Calculated properties

## 4H-SiC (P63mc) doped with manganese to 3.0×10²¹ cm⁻³ (6.25% of the carbon sites), ordered neutral dopants, h site next to 4 Si, undoped-host r2SCAN lattice, site symmetry Cs, no SOC
r²SCAN results
remark: not checked against measurements; another form is close in energy, and other methods may prefer it
theoretical mean energy of the majority-spin Mn d level in the gap above the valence band edge: 0.66 eV
theoretical majority-spin in-gap Mn d level, bottom relative to E_VBM: -0.37 eV
theoretical upper band edge of the in-gap Mn d level (majority spin) above the VB edge: 1.34 eV
filling of the majority-spin manganese d level in the gap: 100 %
share on Mn of the majority-spin Mn d level in the gap: 70 %